DFT results

Task: estimate the DFT (LDA) result for a Se atom occupying a Cl lattice site in AuRb2Cl (R-3m, rhombohedral) (sublattice concentration 1/7).
Answer: total spin magnetic moment of the cell 1 μB and largest atomic spin magnetic moment 0.699 μB